AgCo$_6$ in C2/m, No. 12 was studied in PBEsol, where its density of states within about 0.2 eV of the Fermi energy equals 1.059 states/eV per atom, its spin polarization around the Fermi energy equals -71.33 % and its maximum local spin moment equals 1.684 μ_B.

Within r2SCAN, Nb$_4$Ta$_5$ in Fmmm, No. 69 is found to have a density of states within about 0.2 eV of the Fermi energy of 1.265 states/eV per atom.

Within PBEsol+DMFT, CoMnNi$_3$ in I4mm, No. 107 is found to have a maximum dynamically screened moment of a d shell in the paramagnetic state of 3.586 μ_B and a max. instantaneous d moment of 3.734 μ_B.

Mo$_4$SnV in Cmmm, No. 65 was studied in PBEsol, where its volume per atom equals 15.6 Å³ per atom.

Within GW (G₀W₀@r²SCAN), SnS2 in P21/c is found to have a computed electronic band gap of 3.25 eV. In experiments on SnS2 (P-3m1), the band gap is 2.21 eV (single crystal, grown by chemical vapor transport).

GaInP2 in P3m1 was studied in HSE06, where its computed electronic band gap equals 1.52 eV. When GaInP2 (phase not stated) is measured, the band gap is 1.83 eV (p-type).

Within LDA, KTaO2 in R3m is found to have an elastic modulus C$_{33}$ of 345.2 GPa, an elastic modulus C$_{44}$ of 69.16 GPa, a ν$_H$ of 0.249, a longitudinal sound velocity v$_l$ (polycrystalline) of 5.968 km/s, a S-wave velocity of the polycrystalline material of 3.452 km/s and a Debye temperature Θ$_D$ from the average sound velocity of 497.8 K.

Within LDA, AtI$_7$Pb$_4$ in Cm, No. 8 is found to have a direction-averaged hole mass m$_h$ (harmonic mean) of 0.525 m_0.

TaNbNiAl in F-43m was studied in r²SCAN+rVV10, where its computed electronic band gap equals 0.00 eV.

Within WC, B$_3$Co$_6$GeHf$_3$Si$_2$ in Fmm2, No. 42 (under biaxial strain of -2.25% in the (001) plane) is found to have a computed electronic band gap of 0.00 eV.

Within LDA, B$_3$Cr in R$\bar{3}$m, No. 166 is found to have a density of states within about 0.2 eV of the Fermi energy of 0.368 states/eV per atom.

C$_3$Sc$_4$ in I$\bar{4}$3d, No. 220 (under biaxial strain of +1.5% in the (001) plane) was studied in MS2, where its computed minimum vertical band gap equals 0.600 eV.

CrHf$_2$N$_4$Ti in Imma, No. 74 (62% unlike-species pairs, Imma ordering) was studied in MACE-MPA-0 (machine-learned potential), where its S-wave velocity of the polycrystalline material equals 3.202 km/s and its Debye temperature Θ$_D$ from the average sound velocity equals 486.0 K.

Within PET-MAD-S 1.6+D3(BJ) (machine-learned potential), BrGa$_2$I in C2/m, No. 12 is found to have a ΔH$_f$ of -0.64 eV/atom.

TiV$_2$W in Immm, No. 71 was studied in HSE06, where its computed electronic band gap equals 0.00 eV.

Within PET-OMat-S (machine-learned potential), Zr8Ir5RhNi2 in Cm is found to have an incompressibility of 160 GPa.